DFT results

crystal, symmetry, system, functional, result
Ga2Al2N3As, No. 6, uniaxial strain ∥ [100]: -1%, PBEsol, a-axis length 5.423 Å; unit cell dimension b 3.348 Å; lattice parameter c 5.856 Å; crystallographic density D_x 4.847 g cm⁻³; average nearest-neighbour interatomic distance 1.974 Å; shortest center-to-vertex distance in the Al coordination polyhedron 1.844 Å
BaRhAgAs2, No. 119, +3% (001) biaxial strain, PBE, a-axis length 4.562 Å; crystallographic density D_x 7.183 g cm⁻³; average nearest-neighbour interatomic distance 2.801 Å; shortest center-to-vertex distance in the As coordination polyhedron 2.613 Å; longest center-to-vertex distance in the As coordination polyhedron 2.613 Å; strain component in the direction normal to (001) -5.421 %